Calculated properties

## orthorhombic NbNi$_2$Al$_8$ in Immm, #71, +1.5% equibiaxial strain in (100)
PET-OMAD-S (machine-learned potential) results
energy relative to the unstrained structure: 3.585 meV per atom
average in-plane normal stress (+ tensile, − compressive): 2.550 GPa

## CaMg2Ir in Cmcm, -1% biaxial strain in the (001) plane
PET-OMAD-S (machine-learned potential) results
energy relative to the unstrained structure: 1.318 meV per atom
average in-plane normal stress (+ tensile, − compressive): -0.979 GPa

## hexagonal Zr$_4$NiGaN$_2$ in P-6m2, #187, (0001) biaxial strain, ε$_∥$ = +1.5%, ε$_⊥$ = 0
MACE-MPA-0 (machine-learned potential) results
energy relative to the unstrained structure: 7.185 meV per atom
average in-plane normal stress (+ tensile, − compressive): 4.827 GPa

## D019 Fe$_3$Ga, (0001) biaxial strain, ε$_∥$ = +3%, ε$_⊥$ = 0
CHGNet 0.3.0 (machine-learned potential) results
energy relative to the unstrained structure: 15.25 meV per atom
average in-plane normal stress (+ tensile, − compressive): 5.923 GPa

## 15R-SiC in R3m, +1.6% uniaxial strain along [1-100]
PET-OMAD-S (machine-learned potential) results
energy relative to the unstrained structure: 3.669 meV per atom
uniaxial stress σ (positive in tension): 7.018 GPa

## monoclinic Ba$_4$Sr$_3$MgGe$_4$ in Pm, #6, +2.25% equibiaxial strain in (001)
r2SCAN meta-GGA results
energy relative to the unstrained structure: 4.374 meV per atom
average in-plane normal stress (+ tensile, − compressive): 0.919 GPa

## tetragonal Ag$_6$SnSO$_8$ in I4$_1$/amd, #141, -1% equibiaxial strain in (110)
MACE-MPA-0 (machine-learned potential) results
energy relative to the unstrained structure: 0.756 meV per atom
average in-plane normal stress (+ tensile, − compressive): -0.794 GPa

## monoclinic Ca$_2$MnBiO$_6$ in C2/m, #12, uniaxially strained by -2.4% along [010]
MACE-MPA-0 (machine-learned potential) results
energy relative to the unstrained structure: 4.217 meV per atom
uniaxial stress σ (positive in tension): -4.311 GPa